DFT results

crystal & symmetry & case & functional & remark & ΔE$_{f}$ [eV/atom] & lab value \\
\hline
Nb-Au compound NbAu & Cmme & - & rVV10 & doubtful: it includes the strain energy of another functional's geometry & -0.09 & - \\
cobalt rhodium antimonide CoRhSb$_{4}$ & Pc & - & optPBE-vdW & doubtful: it includes the strain energy of another functional's geometry & -0.25 & - \\
hafnium zirconium oxide HfZrO$_{4}$ & Pmn2$_{1}$ & - & MACE-MPA-0 (machine-learned potential) & - & -3.52 & - \\
Ge6AsNO8F6 & R3 & - & rev-vdW-DF2 & - & -1.48 & - \\
C$_{4}$N$_{2}$H$_{12}$Br & P2$_{1}$/c & - & MACE-MPA-0 (machine-learned potential) & - & -0.40 & - \\
RhPtGe2 & Pmn21 & - & mBEEF & doubtful: it includes the strain energy of another functional's geometry & -0.68 & - \\
GaSnTe & R-3m & sheet, 1 layer & vdW-DF3-opt1 & - & -0.09 & - \\
hafnium niobium nitride Hf$_{3}$NbN$_{4}$ & R$\bar{3}$m & - & optPBE-vdW & doubtful: it includes the strain energy of another functional's geometry & -1.69 & - \\
tetragonal TlS & I4/mcm & - & MACE-MPA-0 (machine-learned potential) & - & -0.22 & formation enthalpy = -52.72 kJ/mol (298 K) \\
Fe-Co-Pt-Ni compound FeCoPt$_{4}$Ni$_{6}$ & Immm & - & r²SCAN & - & -0.16 & - \\
lanthanum indium zinc selenide LaInZnSe$_{3}$ & P2$_{1}$/m & - & r²SCAN & - & -1.26 & - \\
HfZr$_{5}$C$_{3}$O$_{2}$ & Cm & - & MACE-MPA-0 (machine-learned potential) & - & -1.54 & - \\
Mn-Fe-Al compound MnFeAl$_{2}$ & Cmcm & - & r²SCAN & doubtful: it includes the strain energy of another functional's geometry & -0.21 & - \\
barium cadmium oxide BaCdO$_{2}$ & Pnma & - & PBEsol & - & -1.92 & - \\
Ta-Co compound Ta$_{2}$Co & I4/mcm & - & HSE06 & - & -0.05 & - \\
BeGeAs$_{2}$ & I$\bar{4}$2d & - & HSE06 & - & -0.27 & - \\
InAl$_{4}$As$_{2}$Sb$_{3}$ & R3m & - & HSE06 & - & -0.34 & - \\
titanium gallium oxide Ti$_{3}$Ga$_{2}$O & P4$_{1}$32 & - & rev-vdW-DF2 & doubtful: it includes the strain energy of another functional's geometry & -1.31 & - \\
V-Mo-Ir compound VMo$_{4}$Ir$_{5}$ & P4/mmm & - & r²SCAN+SOC & doubtful: it includes the strain energy of another functional's geometry & -0.36 & - \\
Mo$_{3}$ZrS$_{6}$Te$_{2}$ & Imm2 & - & r²SCAN & doubtful: it includes the strain energy of another functional's geometry & -0.91 & - \\
TlCdSbBr$_{6}$ & P312 & - & HSE06 & - & -0.89 & - \\
cadmium zinc sulfide Cd$_{4}$ZnS$_{5}$ & I$\bar{4}$ & - & PBEsol+D3(BJ) & doubtful: it includes the strain energy of another functional's geometry & -0.71 & - \\
Ga2Al2B3As7 & I-4m2 & - & PBEsol & - & -0.04 & - \\
K$_{2}$Hg$_{2}$SO$_{3}$Cl$_{4}$ & P2$_{1}$/m & - & TM & doubtful: it includes the strain energy of another functional's geometry & -1.33 & - \\